First-principles data

Sr in place of Zr at the 180° domain wall on (010) in polar orthorhombic (Pca21) ZrO2, with the tetragonal pattern kept and the polar layers in register, charge -2, defect at (0, 0, 0) of the non-polar parent's cell, one defect per 54 Å² of wall by r²SCAN+rVV10 => shortest bond of Sr (at its best place at the wall) 2.32 Å, Bader charge of Sr (at its best place at the wall) 1.58 e, shortest bond of Sr (in its preferred domain) 2.28 Å, Bader charge of Sr (in its preferred domain) 1.59 e
Sr substituting for Hf paired with an O vacancy at the 180° domain wall on (100) in polar orthorhombic (Pca2₁) HfO$_{2}$, with the tetragonal pattern reversed and the polar layers in register, charge 0, defect at (0, 0, 0) and (0.25, -0.25, 0.25) of the non-polar parent's cell, 3-fold O site, one defect per 51 Å² of wall by r²SCAN+rVV10 => shortest bond of Sr (at its best place at the wall) 2.24 Å, Bader charge of Sr (at its best place at the wall) 1.58 e, shortest bond of Sr (in its preferred domain) 2.22 Å, Bader charge of Sr (in its preferred domain) 1.57 e